r2SCAN+U and HSE06 run on cesium manganese fluoride (Cs2MnF5) in P4/mmm finished: highest polar longitudinal frequency = 600 cm-1